## monoclinic ScLuTa2O8 in P2, monoclinic, +1.5% strain applied along the [001] axis
PBE results
longest distance from O to its first shell of neighbours: 2.292 Å
mean transverse strain: -0.458 %

## monoclinic SnWO5 in Pm, monoclinic, at 15 GPa
PBE results
longest distance from O to its first shell of neighbours: 2.108 Å
change in volume: -12.06 %

## orthorhombic La-123, under biaxial strain of -0.8% in the (001) plane
PBEsol results
longest distance from O to its first shell of neighbours: 1.958 Å
strain normal to the (001) plane: 0.671 %

## orthorhombic tridymite (silica) in C2221, orthorhombic
PBEsol results
longest distance from O to its first shell of neighbours: 1.621 Å

## SnSiO4 in C2221
PBEsol results
longest distance from O to its first shell of neighbours: 1.646 Å

## orthorhombic Sr2WO5 in Pnma, orthorhombic, under biaxial strain of +2% in the (001) plane
PBE results
longest distance from O to its first shell of neighbours: 2.118 Å
strain normal to the (001) plane: -1.710 %

## monoclinic titanium orthosilicate in P2/c, monoclinic, at 8 GPa
PBEsol results
longest distance from O to its first shell of neighbours: 1.922 Å
change in volume: -3.717 %

## orthorhombic tantalum pentoxide in Cmmm, orthorhombic
PBEsol results
longest distance from O to its first shell of neighbours: 2.193 Å

## monoclinic ordered Ga1.5Al0.5O3 in Cm, monoclinic, under biaxial strain of -3% in the (001) plane
PBEsol results
longest distance from O to its first shell of neighbours: 2.016 Å
strain normal to the (001) plane: 2.220 %

## orthorhombic cobalt sulfate in Cmcm, orthorhombic
PBE results
longest distance from O to its first shell of neighbours: 1.515 Å

## monoclinic lithium niobate in C2/m, monoclinic, under biaxial strain of -2.25% in the (010) plane
PBE results
longest distance from O to its first shell of neighbours: 2.080 Å
strain normal to the (010) plane: 0.872 %

## TaNb3O8 in Cmmm, +2% biaxial strain in the (001) plane
PBEsol results
longest distance from O to its first shell of neighbours: 2.088 Å
strain normal to the (001) plane: -1.805 %

## wolframite-type ScTaO4 in P2/c, +0.8% biaxial strain in the (100) plane
PBEsol results
longest distance from O to its first shell of neighbours: 2.162 Å
strain normal to the (100) plane: -0.887 %

## ZrSi2O6 in C222, +4.5% biaxial strain in the (001) plane
PBE results
longest distance from O to its first shell of neighbours: 1.645 Å
strain normal to the (001) plane: -5.981 %

## triclinic CaCuV4O12 in P-1, triclinic, under biaxial strain of +0.75% in the (001) plane
PBE results
longest distance from O to its first shell of neighbours: 2.325 Å
strain normal to the (001) plane: -0.323 %

## CaTiSiO5 in C2/c, +3% biaxial strain in the (100) plane
PBEsol results
longest distance from O to its first shell of neighbours: 1.912 Å
strain normal to the (100) plane: -1.192 %